Simulation summary

| formula | system | method | remark | solute segregation energy, referenced to a substitutional site in bulk NiAl (negative values favour segregation) [eV] |
|---|---|---|---|---|
| Zr substituting for Al at the Σ3 (111)[1-10] symmetric tilt grain boundary in CsCl-type NiAl | substituting for Al 1.8 Å from the boundary plane, one solute atom per 0.57 nm² | r2SCAN meta-GGA | not checked against measurements | -0.92 |